orthorhombic Nb3Hf2 in Fmmm, (0 1 0) face, 4.9 Å thick by PBE -> mean distance to the nearest neighbour 2.765 Å, distance between the film's outermost nuclei 2.418 Å, shortest distance between two atoms 2.560 Å
rhombohedral Ga2PSb in R3m, (11-20) face, 6.1 Å thick by LDA -> mean distance to the nearest neighbour 2.402 Å, distance between the film's outermost nuclei 4.843 Å, shortest distance between two atoms 2.305 Å
tetragonal TlCsClBr in P4mm, (1 1 0) face, 6.9 Å thick by PBE -> mean distance to the nearest neighbour 3.096 Å, distance between the film's outermost nuclei 3.570 Å, shortest distance between two atoms 2.920 Å
VW2Si6 in Immm, (001) surface, 19.0 Å film by PBEsol -> mean distance to the nearest neighbour 2.552 Å, distance between the film's outermost nuclei 17.32 Å, shortest distance between two atoms 2.501 Å
monoclinic Ag5Li2 in C2/m, (1 0 0) face, 9.6 Å thick by PBE -> mean distance to the nearest neighbour 2.766 Å, distance between the film's outermost nuclei 8.817 Å, shortest distance between two atoms 2.693 Å
polar orthorhombic zirconium oxide, (1 0 0) face, 8.0 Å thick by PBE -> mean distance to the nearest neighbour 2.017 Å, distance between the film's outermost nuclei 7.382 Å, shortest distance between two atoms 1.988 Å
tetragonal In5As3Sb2 in I-4m2, (1 0 0) face, 6.7 Å thick by r2SCAN -> mean distance to the nearest neighbour 2.702 Å, distance between the film's outermost nuclei 5.199 Å, shortest distance between two atoms 2.641 Å
L12 ZnPt3 in Pm-3m, (1 1 1) face, 8.9 Å thick by LDA -> mean distance to the nearest neighbour 2.683 Å, distance between the film's outermost nuclei 6.752 Å, shortest distance between two atoms 2.673 Å
tetragonal Ru2NbTi in P4/mmm, (1 1 0) face, 8.7 Å thick by PBE -> mean distance to the nearest neighbour 2.631 Å, distance between the film's outermost nuclei 6.819 Å, shortest distance between two atoms 2.558 Å
ZnMnS2, (110)-oriented film, around 7 Å thick, {100} surface in the parent cubic setting, substitutional Mg on the outermost Mn sites by LDA -> mean distance to the nearest neighbour 2.436 Å, height between the outermost atoms 5.141 Å, distance from a replaced site to the nearest atom of the rest of the film 2.447 Å
tetragonal Pd2ThSi2 in I4/mmm, (1 0 0) face, 8.4 Å thick by r2SCAN -> mean distance to the nearest neighbour 2.547 Å, distance between the film's outermost nuclei 6.529 Å, shortest distance between two atoms 2.357 Å
β-Sn in I41/amd, (110) surface, 12.4 Å film by PBEsol -> mean distance to the nearest neighbour 2.996 Å, distance between the film's outermost nuclei 10.34 Å, shortest distance between two atoms 2.980 Å
orthorhombic FeTeS in Pmn21, (1 0 0) face, 9.0 Å thick by PBEsol (remark: doubtful) -> mean distance to the nearest neighbour 2.242 Å, distance between the film's outermost nuclei 7.575 Å, shortest distance between two atoms 2.091 Å
NiFe in R-3m, (10-10) surface, 4.4 Å film by PBE -> mean distance to the nearest neighbour 2.413 Å, distance between the film's outermost nuclei 3.362 Å, shortest distance between two atoms 2.364 Å
monoclinic AlInO3 in C2/m, (1 0 0) face, 6.4 Å thick by PBE -> mean distance to the nearest neighbour 1.868 Å, distance between the film's outermost nuclei 4.212 Å, shortest distance between two atoms 1.790 Å
rhombohedral copper chromium diselenide (CuCrSe2) in R3m, (11-20) face, 5.5 Å thick by PBEsol -> mean distance to the nearest neighbour 2.369 Å, distance between the film's outermost nuclei 3.987 Å, shortest distance between two atoms 2.316 Å
orthorhombic Al2In3As2Sb3 in Imm2, (1 0 0) face, 6.7 Å thick by PBE -> mean distance to the nearest neighbour 2.660 Å, distance between the film's outermost nuclei 5.165 Å, shortest distance between two atoms 2.473 Å
monoclinic MoWS4 in Pm, freestanding sheet, 3-layer by PBE+D3(BJ) -> mean distance to the nearest neighbour 2.403 Å, height between the outermost atoms 15.22 Å, mean spacing of the layers 6.039 Å
BiPd in P63/mmc, (10-10) surface, 11.1 Å film by PBEsol -> mean distance to the nearest neighbour 2.789 Å, distance between the film's outermost nuclei 9.473 Å, shortest distance between two atoms 2.777 Å
orthorhombic platinum monosilicide in Pnma, (0 1 0) face, 9.1 Å thick by PBE -> mean distance to the nearest neighbour 2.394 Å, distance between the film's outermost nuclei 7.211 Å, shortest distance between two atoms 2.353 Å
Bi6Te5SSe3, freestanding sheet by PBE -> mean distance to the nearest neighbour 3.017 Å, height between the outermost atoms 7.279 Å, lattice constant a 7.448 Å, mean distance from Te to its 3 nearest neighbours 3.122 Å, mean distance from S to its 3 nearest neighbours 3.115 Å
monoclinic W2S3Se in Cm, freestanding sheet, layer number N = 1 by PBE+D3(BJ) -> mean distance to the nearest neighbour 2.429 Å, height between the outermost atoms 3.312 Å, lattice constant a 3.190 Å, lattice constant b 5.520 Å
Sr2NF, (11-20) film, about 8 Å thick ({110} on the underlying cubic axes), with Cl for the outermost F by PBE -> mean distance to the nearest neighbour 2.495 Å, height between the outermost atoms 6.617 Å, distance from a replaced site to the nearest atom of the rest of the film 3.106 Å
trigonal AlBNP in P3m1, (11-20) face, 9.5 Å thick by r2SCAN -> mean distance to the nearest neighbour 1.716 Å, distance between the film's outermost nuclei 8.436 Å, shortest distance between two atoms 1.409 Å
4H-Ag in P63/mmc, (0001) surface, 4.7 Å film by PBEsol -> mean distance to the nearest neighbour 2.870 Å, distance between the film's outermost nuclei 2.360 Å, shortest distance between two atoms 2.870 Å
orthorhombic PtHfSi2 in Pmn21, (1 0 0) face, 6.2 Å thick by PBE -> mean distance to the nearest neighbour 2.544 Å, distance between the film's outermost nuclei 4.434 Å, shortest distance between two atoms 2.425 Å
tetragonal NbTi2N3 in I4/mmm, (0 0 1) face, 19.4 Å thick by PBE -> mean distance to the nearest neighbour 2.105 Å, distance between the film's outermost nuclei 17.41 Å, shortest distance between two atoms 2.043 Å
tetragonal ZnCa2N2 in I4/mmm, (1 1 0) face, 10.0 Å thick by PBEsol -> mean distance to the nearest neighbour 2.038 Å, distance between the film's outermost nuclei 7.634 Å, shortest distance between two atoms 1.825 Å
NbWCr2N2 in P4/nmm, (100) surface, 4.5 Å film by PBE (remark: doubtful) -> mean distance to the nearest neighbour 1.937 Å, distance between the film's outermost nuclei 3.179 Å, shortest distance between two atoms 1.842 Å
rutile titania in P42/mnm, (1 1 0) face, 13.1 Å thick by PBE -> mean distance to the nearest neighbour 1.875 Å, distance between the film's outermost nuclei 12.69 Å, shortest distance between two atoms 1.799 Å
dititanium monoxide (Ti2O), (10-10)-oriented film, ~10 Å thick, outermost Ti replaced by Ag by PBE -> mean distance to the nearest neighbour 2.104 Å, height between the outermost atoms 9.851 Å, distance from a replaced site to the nearest atom of the rest of the film 2.646 Å
NbSiC2, (11-20)-oriented film, ~8 Å thick, outermost Nb replaced by Ta by PBEsol -> mean distance to the nearest neighbour 1.900 Å, height between the outermost atoms 6.520 Å, distance from a replaced site to the nearest atom of the rest of the film 1.993 Å